First-principles data

We ran rev-vdW-DF2 on SiH2OC(CF3)(CHC(CF3)(O))* → hfac* + SiH2* on Rh(211) (hfac: hexafluoroacetylacetonate) (remark: further bonds break past the saddle) and found that its TS O···Si distance (bond cleavage) is 2.27 Å, its magnitude of the imaginary frequency at the transition state in the rigid-slab approximation is 48 cm^-1, its q_ads(TS), net Bader charge is -0.47 e and its zero-point energy correction to the forward activation energy is -0.02 eV.